First-principles data

Q: What does PET-OMat-S (machine-learned potential) give for Pt2NiAl4 in R-3m (remark: without LO-TO splitting)?
A: The maximum zone-center phonon frequency (no LO-TO splitting) is 329 cm^-1.

Q: What does PET-OMat-S (machine-learned potential) give for tetragonal WRh2Al in P4/mmm?
A: The heat of formation is -0.60 eV per atom.

Task: estimate the r²SCAN result for cubic W3Pb in Pm-3n (under biaxial strain of +1.5% in the (111) plane) (remark: doubtful: two programs disagree under PBEsol).
Answer: k at 589 nm 3.088

Task: estimate the PBEsol result for orthorhombic MnAl2Ge in Cmcm (under biaxial strain of -3% in the (010) plane).
Answer: longest Al–X distance (X = first-shell neighbor) 3.124 angstrom and perpendicular strain ε_⊥ along the (010) normal 3.414 %

Q: What does r²SCAN give for monoclinic Li3MgPd4Zn4 in Cm?
A: The heat of formation is -0.49 eV per atom.

Q: What does SevenNet-l3i5 (machine-learned potential) give for Sr3PbCu2O6 in P-1 (P-1 order with 44% unlike pairs)?
A: The heat of formation is -1.78 eV per atom.

Task: estimate the PBEsol result for CaGe4O9 in C2 (+0.5% biaxial strain in the (010) plane).
Answer: mean atomic volume 12.2 Å³/atom

Q: What does HSE06 give for tetragonal Ir8Li3CuGe4 in I4/mmm?
A: The mean atomic volume is 13.0 Å³/atom.